First-principles data

When silicon(IV) oxide (C2/m) is calculated with DFT (r2SCAN), the magnetic moment is 0.00 μB per atom.
We ran band alignment (HSE06, as a correction to r2SCAN) on a Hf₂O₆Th(311̄) slab (C2/c) (remark: about 0.9 eV more on a face of like energy) and found that its barrier for electrons from GaN by HSE06 is 1.60 eV.
We ran RPBE on a Ca₄Cu₃Ga(101̄) slab (Pm) and found that its adsorption energy of H by RPBE is -0.26 eV.
We ran r2SCAN+rVV10 on InLaTe (P4/nmm) (no spin) and found that its volume is 31.0 Å³ per atom.
We ran DFT (r2SCAN) on F₅ORbTe (P1) and found that its hole self-trapping energy is 1.44 eV and its depth of the self-trapped hole's level is 3.00 eV.
We ran DFT (r2SCAN) on Ba₂Hf₃Nb₄O₁₅Sr₂ (P2₁/c) and found that its magnetic moment is 0.00 μB per atom.
We ran DFT (r2SCAN) on a Ge₂S₈Sr₉(001) slab (P2) and found that its surface energy is 0.43 J/m².
As measured, AlN (hexagonal, P63mc) has a formation enthalpy of -318 kJ/mol (298 K). We ran DFT (r2SCAN) on aluminium nitride (P6cc) and found that its formation energy is -1.41 eV per atom.